r2SCAN run on amorphous InGaZnO4 of low density (5.53 g/cm³), Zn atom (bonded to 4 O; 2.48 Å from the defect) at interstitial H (charge -1; as a hydroxyl; nearest metals Zn at 2.5 Å, Zn at 2.5 Å, Zn at 2.7 Å, Zn at 3.2 Å and Zn at 3.6 Å) (remark: such values missed their lab check; a learned potential made the glass; it may ionize in a larger cell; metals trap two of the electrons, and in HSE06 such forms are almost never as stable as charge +1; includes a lasting rearrangement of the glass) finished: QCC C_Q for Zn-67 = 9.6 MHz, EFG asymmetry parameter η = 0.77
r2SCAN run on amorphous In-Zn oxide (In:Zn = 1:3), Zn atom (bonded to 4 O at 1.89 to 2.05 Å), defect-free, quenched sample 4 (remark: such values missed their lab check; a learned potential made the glass) finished: QCC C_Q for Zn-67 = 23.7 MHz, EFG asymmetry parameter η = 0.31
r2SCAN with semicore states run on non-crystalline In–Ga–Zn oxide with [In]:[Ga]:[Zn] = 1:1:2, Zn atom (bonded to 4 O at 1.89 to 2.05 Å), defect-free, quenched sample 6 (remark: such values missed their lab check; a learned potential made the glass) finished: QCC C_Q for Zn-67 = -17.5 MHz
r2SCAN run on non-crystalline In–Ga–Zn oxide with [In]:[Ga]:[Zn] = 1:1:4, Zn atom (bonded to 4 O; 2.50 Å from the defect) at interstitial H (charge +1; as a hydroxyl; nearest metals Zn at 2.5 Å, Zn at 2.5 Å, Zn at 2.6 Å, Zn at 2.7 Å and Ga at 3.2 Å) (remark: such values missed their lab check; a learned potential made the glass) finished: QCC C_Q for Zn-67 = -15.6 MHz, EFG asymmetry parameter η = 0.64
HSE06 on r2SCAN geometries run on non-crystalline In–Ga–Zn oxide with [In]:[Ga]:[Zn] = 1:2:1, Zn atom (bonded to 5 O; 3.20 Å from the defect) at an O vacancy holding one H (charge -1; as H on metal; the missing O was bonded to 1 In, 2 Ga and 1 Zn; nearest metals Ga at 1.6 Å, In at 1.8 Å, Ga at 2.1 Å, Zn at 2.6 Å and Zn at 3.6 Å) (remark: such values missed their lab check; a learned potential made the glass; metals trap two of the electrons, and in HSE06 such forms are almost never as stable as charge +1) finished: QCC C_Q for Zn-67 = -21.6 MHz
HSE06 on r2SCAN geometries run on non-crystalline In–Ga–Zn oxide with [In]:[Ga]:[Zn] = 5:1:6, Zn atom (bonded to 4 O at 1.91 to 2.05 Å), defect-free, quenched sample 3 (remark: such values missed their lab check; a learned potential made the glass) finished: QCC C_Q for Zn-67 = -20.6 MHz
r2SCAN with semicore states run on non-crystalline In–Ga–Zn oxide with [In]:[Ga]:[Zn] = 4:2:3, Zn atom (bonded to 5 O at 2.00 to 2.17 Å), defect-free, quenched sample 3 (remark: such values missed their lab check; a learned potential made the glass) finished: QCC C_Q for Zn-67 = 14.3 MHz
HSE06 on r2SCAN geometries run on non-crystalline In–Ga–Zn oxide with [In]:[Ga]:[Zn] = 1:3:6, Zn atom (bonded to 3 O and 1 H; to 4 O without the defect; 1.78 Å from the defect) at an O vacancy holding one H (charge +1; as H on metal; the missing O was bonded to 1 In, 1 Ga and 2 Zn; nearest metals Ga at 1.9 Å, Zn at 2.0 Å, Zn at 2.4 Å, In at 2.8 Å and Zn at 3.6 Å) (remark: such values missed their lab check; a learned potential made the glass) finished: QCC C_Q for Zn-67 = -24.8 MHz
LAK on r2SCAN geometries run on non-crystalline In–Ga–Zn oxide with [In]:[Ga]:[Zn] = 2:1:1, Zn atom (bonded to 4 O at 1.86 to 2.11 Å), defect-free, quenched sample 3 (remark: such values missed their lab check; a learned potential made the glass; the sign means little, as η is near 1) finished: QCC C_Q for Zn-67 = -26.2 MHz